First-principles data

GGA-PBEsol run on RbAsS3 (Immm, orthorhombic) finished: energy of formation = -0.47 eV per atom
r²SCAN run on Al5P2AsSb2 (Cc) finished: volume = 24.2 Å³ per atom
PET-OMat-S+D3(BJ) (machine-learned potential) run on CaBi2HfO6 (R3, rhombohedral), under 8 GPa pressure finished: volume = 13.8 Å³ per atom
r²SCAN run on NbRhCoCu (F-43m, cubic) finished: density of states within about 0.2 eV of the Fermi level = 0.305 states/eV per atom, mean Fermi velocity = 3.916 10⁵ m/s, shear modulus (Hill average) = 48.92 GPa, Young's modulus (Hill average) = 137.1 GPa, elastic constant C11 = 245.3 GPa, elastic constant C12 = 222.4 GPa
HSE run on Cu2CdSiS4 (C2, monoclinic) finished: theoretical band gap = 2.53 eV [experiment: Cu2CdSiS4 (wurtz-stannite, Pmn21): band gap = 2.45 eV (300 K, indirect)]
GGA-PBEsol run on NiCuSn (I4mm, tetragonal), under 8 GPa pressure finished: lattice constant a = 3.199 Å, lattice constant c = 7.900 Å, density = 9.898 g/cm³, mean distance to the nearest neighbour = 2.558 Å, mean distance from the Ni site to its 10 nearest neighbours = 2.613 Å
PBEsol+DMFT run on Fe6GaIn (P4/mmm) finished: largest lasting moment of a d shell in the paramagnet = 2.076 μB, largest instantaneous moment of a d shell = 2.466 μB
TASK run on AlGaP2Te4Se4 (P1, triclinic), +1% strain along the [100] axis, no transverse cell relaxation finished: mean electron mass = 0.73 electron masses
mBEEF run on NbMoB2 (Amm2) finished: volume = 10.7 Å³ per atom
GGA-PBEsol run on CuSnBi2 (I-42d, tetragonal) finished: energy of formation = 0.23 eV per atom
SOGGA11 run on lead tetroxide (Pbam, orthorhombic), +1% strain along the [100] axis, no transverse cell relaxation finished: theoretical band gap = 1.58 eV [experiment: unstrained Pb3O4 (red lead, P42/mbc): band gap = 2.14 eV]
PET-OMat-S (machine-learned potential) run on Pt10FeNi (P2/m) (remark: not the ground state) finished: lowest optical phonon at the zone centre (negative if imaginary) = -34.70 cm⁻¹
SCAN run on silicon(IV) selenide (C2/c, monoclinic) finished: theoretical band gap = 1.15 eV [experiment: SiSe2 (phase not stated): band gap = 2.4 eV]
HSE run on PtN2 (Pa-3), +0.5% uniaxial strain along [001] finished: theoretical smallest direct gap = 2.862 eV, energy relative to the unstrained cell = 0.585 meV/atom, uniaxial stress, positive in tension = 4.087 GPa
GGA-PBEsol run on Ru2PtCu4Al3 (P3m1, trigonal), fixed Co2PtCu4Al3 cell finished: density of states within about 0.2 eV of the Fermi level = 0.697 states/eV per atom
PET-OMAD-S (machine-learned potential) run on ordered Ga0.625Al0.375As (Amm2, orthorhombic) finished: energy of formation = -0.35 eV per atom
GGA-PBEsol run on Ir4MgZnHf2 (I4/mmm, tetragonal) finished: density of states within about 0.2 eV of the Fermi level = 0.183 states/eV per atom
HSE06+D3 run on C6H12P2O8 (P-1, triclinic) finished: theoretical band gap = 3.14 eV
PBEsol+SOC run on Sr2ZrHfO6 (Fm-3m) finished: theoretical smallest direct gap = 3.379 eV
HSE run on Pt3CoGe4 (Pm, monoclinic) finished: density of states within about 0.2 eV of the Fermi level = 0.237 states/eV per atom
vdW-DF3-opt2 run on Ag2MgSiS2Se2 (C2, monoclinic) (remark: doubtful: it includes the strain energy of another functional's geometry) finished: energy of formation = -0.60 eV per atom
HSE run on SrCdSCl2 (P2/m, monoclinic) (remark: doubtful: it includes the strain energy of another functional's geometry) finished: energy of formation = -1.68 eV per atom
mBEEF run on Cs2AsGeH (P21/m) finished: theoretical smallest direct gap = 0.838 eV
GGA-PBEsol run on RuZrVN2 (R3m, rhombohedral), fixed RuZrNbN2 cell finished: density of states within about 0.2 eV of the Fermi level = 0.673 states/eV per atom, spin polarisation near the Fermi level = 6.07 %, largest spin moment on one atom = 0.924 μB
SevenNet-0 (machine-learned potential) run on K2CdGe (Cmcm) finished: volume = 34.4 Å³ per atom
PET-MAD-S 1.6 (machine-learned potential) run on Sb2Au2Sn (P3m1, trigonal) finished: lowest optical phonon at the zone centre (negative if imaginary) = 42.30 cm⁻¹
GGA-PBEsol run on PbIn2SnO6 (R-3, rhombohedral) finished: elastic constant C33 = 120.0 GPa, elastic constant C44 = 29.06 GPa, Poisson's ratio (Hill average) = 0.294, longitudinal speed of sound in a polycrystal = 4.781 km/s, transverse speed of sound in a polycrystal = 2.583 km/s, elastic Debye temperature = 342.3 K
PBEsol+DMFT run on TiVN2 (R-3m, rhombohedral) finished: largest lasting moment of a d shell in the paramagnet = 0.706 μB, largest instantaneous moment of a d shell = 1.916 μB, mass enhancement of the quasiparticles = 1.757
r2SCAN+D3(BJ) run on Ti2Zr2S7Se (P3m1), on the lattice of Hf2Zr2S7Se finished: median energy of the optical transitions = 3.004 eV
HSE run on tetragonal BIT finished: theoretical band gap = 2.88 eV [experiment: Bi4Ti3O12 (phase not stated): band gap = 3.1 eV]
HSE run on alpha-Cd3P2 (P42/nmc) finished: theoretical band gap = 0.76 eV [experiment: band gap = 0.5 eV]
GGA-PBEsol run on Ba2Pt2Au2BiAsSn2 (Pm, monoclinic) finished: volume = 24.1 Å³ per atom